* Ce dopant on the Hf site at the 180° (100) domain wall in orthorhombic Pca2_1 Hf0.5Zr0.5O2, with the tetragonal pattern reversed and the polar layers in register, cations ordered in planes that alternate along c, charge 0, defect at (0, 0, 0) of the non-polar parent's cell, one defect per 51 Å² of wall: PBEsol on r²SCAN+rVV10 geometries (remark: not checked against measurements) size of its energy difference between the two domains 0.001 eV
* paired Gd_Hf and V_O at the 180° DW on (010) in o-Hf0.5Zr0.5O2 (Pca2_1), cation layers stacked alternately along c, same tetragonal pattern and aligned polar layers across the wall, defect (q = +1) on nonpolar parent sites (0, 0, 0) and (0.25, -0.25, 0.25), O site of coordination number 3, one defect for every 53 Å² of wall: r²SCAN+rVV10 (remark: not checked against measurements; uncorrected for its images' field, which can attract the wall) size of its energy difference between the two domains 0.093 eV
* Y_Hf at the head-to-tail 90° (011) DW in o-HfO2 (Pca21), twin operation: (a,c,b) (b↔c), charge: -1, defect coordinates (nonpolar parent cell): (0.5, 0.5, 0), wall area/defect: 74 Å²: r²SCAN+rVV10 (remark: not checked against measurements; the periodic cell distorts the wall's potential step; uncorrected for its images' field, which can attract the wall) size of its energy difference between the two domains 0.023 eV
* paired La_Hf and V_O at the 180° DW on (100) in o-Hf0.5Zr0.5O2 (Pca2_1), wall reversing the tetragonal pattern but preserving polar-layer alignment, cations ordered in alternating c planes, one defect pair per 51 Å² of wall, overall charge +1, nonpolar parent-cell positions (0, 0, 0) and (-0.25, -0.25, 0.25), oxygen site with 3-fold coordination: LDA on r²SCAN+rVV10 geometries (remark: not checked against measurements; uncorrected for its images' field, which can attract the wall) size of its energy difference between the two domains 0.007 eV
* paired Y_Zr and V_O at the 180° DW on (010) in o-ZrO2 (Pca2_1), for a complex in the +1 charge state at (0, 0, 0) and (-0.25, -0.25, -0.25) of the nonpolar parent cell, one per 54 Å² of wall, 3-fold oxygen site, tetragonal distortion unreversed, polar layers in registry: PBEsol on r²SCAN+rVV10 geometries (remark: not checked against measurements; the defect's form is only metastable; uncorrected for its images' field, which can attract the wall) size of its energy difference between the two domains 0.047 eV
* proton bound to O at the head-to-tail 90° domain wall on (011) in polar orthorhombic (Pca21) HfO2, a twin that exchanges b and c, by the operation (a,c,b), charge +1, defect at (0.25, 0.75, 0.75) of the non-polar parent's cell, 3-fold O site, one defect per 74 Å² of wall: HSE06 on r²SCAN+rVV10 geometries (remark: not checked against measurements; the periodic cell distorts the wall's potential step; uncorrected for its images' field, which can attract the wall) size of its energy difference between the two domains 0.004 eV
* V_O at the 180° (100) domain wall in orthorhombic Pca2_1 HfO2, no sign change of the tetragonal X2⁻ mode, polar layers in register, net charge +2, defect at fractional position (0.25, 0.75, 0.25) of the nonpolar parent, O site with CN = 3, wall area 51 Å² per defect: r²SCAN on r²SCAN+rVV10 geometries (remark: not checked against measurements; the defect changes its form as the wall passes; uncorrected for its images' field, which can attract the wall) size of its energy difference between the two domains 0.008 eV
* paired Al_Hf and V_O at the 180° DW on (010) in o-Hf0.5Zr0.5O2 (Pca2_1), cation layers stacked alternately along c, same tetragonal pattern and aligned polar layers across the wall, defect (q = +1) on nonpolar parent sites (0, 0, 0) and (0.25, -0.25, -0.25), O site of coordination number 3, one defect for every 53 Å² of wall: r²SCAN on r²SCAN+rVV10 geometries (remark: not checked against measurements; uncorrected for its images' field, which can attract the wall) size of its energy difference between the two domains 0.134 eV
* Si dopant on the Hf site at the 180° (010) domain wall in orthorhombic Pca2_1 HfO2, same tetragonal distortion in both domains, no polar-layer offset, q = 0, defect at nonpolar parent coordinates (0, 0, 0), 53 Å² of DW per defect: PBEsol on r²SCAN+rVV10 geometries (remark: not checked against measurements) size of its energy difference between the two domains 0.001 eV
* La dopant on the Zr site at the 180° (010) domain wall in orthorhombic Pca2_1 ZrO2, same tetragonal distortion in both domains, no polar-layer offset, q = -1, defect at nonpolar parent coordinates (0, 0, 0), 54 Å² of DW per defect: r²SCAN+rVV10 (remark: not checked against measurements; uncorrected for its images' field, which can attract the wall) size of its energy difference between the two domains 0.000 eV
* Zr dopant on the Hf site at the 180° (100) domain wall in orthorhombic Pca2_1 HfO2, same tetragonal distortion in both domains, no polar-layer offset, q = 0, defect at nonpolar parent coordinates (0.5, 0, 0.5), 51 Å² of DW per defect: PBEsol on r²SCAN+rVV10 geometries (remark: not checked against measurements) size of its energy difference between the two domains 0.000 eV
* Y in place of Hf paired with a vacancy of O at the 180° domain wall on (110) in polar orthorhombic (Pca21) Hf0.5Zr0.5O2, with the tetragonal pattern reversed and the polar layers in register, cations ordered in planes that alternate along c, charge +1, defect at (0, 0, 0) and (0.25, -0.25, -0.25) of the non-polar parent's cell, 3-fold O site, one defect per 74 Å² of wall: r²SCAN on r²SCAN+rVV10 geometries (remark: not checked against measurements; the defect changes its form as the wall passes; uncorrected for its images' field, which can attract the wall) size of its energy difference between the two domains 0.102 eV
* paired La_Hf and V_O at the 180° DW on (100) in o-HfO2 (Pca2_1), with the tetragonal pattern reversed and the polar layers in register, charge +1, defect at (0, 0, 0) and (0.25, -0.25, 0.25) of the non-polar parent's cell, 3-fold O site, one defect per 51 Å² of wall: HSE06 on r²SCAN+rVV10 geometries (remark: not checked against measurements; the defect's form is only metastable; uncorrected for its images' field, which can attract the wall) size of its energy difference between the two domains 0.015 eV
* Sr dopant on the Hf site at the 180° (100) domain wall in orthorhombic Pca2_1 HfO2, same tetragonal distortion in both domains, no polar-layer offset, q = -2, defect at nonpolar parent coordinates (0, 0, 0), 51 Å² of DW per defect: HSE06 on r²SCAN+rVV10 geometries (remark: not checked against measurements; uncorrected for its images' field, which can attract the wall) size of its energy difference between the two domains 0.007 eV
* Ce in place of Hf at the head-to-tail 90° domain wall on (011) in polar orthorhombic (Pca21) HfO2, a twin that exchanges b and c, by the operation (a,c,b), charge 0, defect at (0, 0, 0) of the non-polar parent's cell, one defect per 74 Å² of wall: HSE06 on r²SCAN+rVV10 geometries (remark: not checked against measurements) size of its energy difference between the two domains 0.000 eV
* paired Al_Hf and V_O at the 180° DW on (010) in o-HfO2 (Pca2_1), tetragonal mode flipped at the wall with zero polar-layer shift (local Pbca stacking), total defect charge +1, sites (0, 0, 0) and (-0.25, -0.25, -0.25) of the nonpolar prototype cell, 3-fold O site, areal pair density 1/(53 Å²): r²SCAN on r²SCAN+rVV10 geometries (remark: not checked against measurements; the defect partly reverses its neighbours; the defect changes its form as the wall passes; uncorrected for its images' field, which can attract the wall) size of its energy difference between the two domains 0.232 eV
* V_O at the 180° (100) domain wall in orthorhombic Pca2_1 Hf0.5Zr0.5O2, with the tetragonal pattern reversed and the polar layers in register, cations ordered in planes that alternate along c, charge 0, defect at (0.25, 0.75, 0.25) of the non-polar parent's cell, 3-fold O site, one defect per 51 Å² of wall: LDA on r²SCAN+rVV10 geometries (remark: not checked against measurements; the two domains differ here, though by symmetry they shouldn't) size of its energy difference between the two domains 0.072 eV
* N in place of O at the 180° domain wall on (100) in polar orthorhombic (Pca21) HfO2, with the tetragonal pattern kept and the polar layers in register, charge -1, defect at (0.25, 0.75, 0.25) of the non-polar parent's cell, 3-fold O site, one defect per 51 Å² of wall: PBEsol on r²SCAN+rVV10 geometries (remark: not checked against measurements; uncorrected for its images' field, which can attract the wall) size of its energy difference between the two domains 0.003 eV
* paired Gd_Hf and V_O at the 180° DW on (010) in o-HfO2 (Pca2_1), tetragonal mode flipped at the wall with zero polar-layer shift (local Pbca stacking), total defect charge +1, sites (0, 0, 0) and (0.25, -0.25, -0.25) of the nonpolar prototype cell, 3-fold O site, areal pair density 1/(53 Å²): PBEsol on r²SCAN+rVV10 geometries (remark: not checked against measurements; the defect partly reverses its neighbours; the defect changes its form as the wall passes; the defect's form is only metastable; uncorrected for its images' field, which can attract the wall) size of its energy difference between the two domains 0.198 eV
* Gd dopant on the Zr site at the 180° (010) domain wall in orthorhombic Pca2_1 ZrO2, same tetragonal distortion in both domains, no polar-layer offset, q = -1, defect at nonpolar parent coordinates (0, 0, 0), 54 Å² of DW per defect: PBEsol on r²SCAN+rVV10 geometries (remark: not checked against measurements; uncorrected for its images' field, which can attract the wall) size of its energy difference between the two domains 0.000 eV
* Ti dopant on the Hf site at the 180° (100) domain wall in orthorhombic Pca2_1 Hf0.5Zr0.5O2, with the tetragonal pattern reversed and the polar layers in register, cations ordered in planes that alternate along c, charge 0, defect at (0, 0, 0) of the non-polar parent's cell, one defect per 51 Å² of wall: PBEsol on r²SCAN+rVV10 geometries (remark: not checked against measurements) size of its energy difference between the two domains 0.002 eV
* Si dopant on the Zr site at the 180° (010) domain wall in orthorhombic Pca2_1 ZrO2, same tetragonal distortion in both domains, no polar-layer offset, q = 0, defect at nonpolar parent coordinates (0, 0, 0), 54 Å² of DW per defect: HSE06 on r²SCAN+rVV10 geometries (remark: not checked against measurements; the defect partly reverses its neighbours) size of its energy difference between the two domains 0.001 eV
* V_O at the 180° (100) domain wall in orthorhombic Pca2_1 ZrO2, with the tetragonal pattern reversed and the polar layers in register, charge +2, defect at (0.25, 0.25, 0.25) of the non-polar parent's cell, 4-fold O site, one defect per 51 Å² of wall: LDA on r²SCAN+rVV10 geometries (remark: not checked against measurements; uncorrected for its images' field, which can attract the wall) size of its energy difference between the two domains 0.013 eV
* N_O at the head-to-tail 90° (011) DW in o-Hf0.5Zr0.5O2 (Pca21), a twin that exchanges b and c, by the operation (a,c,b), cations ordered in planes that alternate along a, charge -1, defect at (0.25, 0.75, 0.75) of the non-polar parent's cell, 3-fold O site, one defect per 75 Å² of wall: LDA on r²SCAN+rVV10 geometries (remark: not checked against measurements; the periodic cell distorts the wall's potential step; uncorrected for its images' field, which can attract the wall) size of its energy difference between the two domains 0.001 eV